With DFT (PBEsol), we obtain for the band of the Si-O stretch of OH bonded to Si (mixed with the bend of OH bonded to Si; the higher in wavenumber of 2 such; one mode per cell) at the reacting site before the step O-H* + O-Ru(C5H5)* → (O)2Ru* + CpH (earlier: RuCp2 binds at O-H and loses Cp as CpH) on amorphous SiO₂ surface carrying 4.1 × 10¹⁴ OH/cm² (1.5 nm² cell) (remark: not checked against measurements; one small patch, and a learned potential made the glass; rough, from few k-points) a sum of the two in-plane components of the infrared intensity per cell of 53 km/mol.
With r²SCAN+rVV10, we obtain for the band of the rock of NH2 bonded to Hf and Si (mixed with the twist of NH2 bonded to Hf and Si; one mode per cell) at the reacting site before the step N-H* + N-HfCl3* → (N)2HfCl2* + HCl (earlier: HfCl4 binds at N-H and loses Cl as HCl) on β-Si3N4(0001) with 6.0 NH2 and 6.0 NH per nm² (1.5 nm² cell) (remark: not checked against measurements) an integrated IR absorption intensity per cell, polarised along the surface normal of 0.0 km/mol.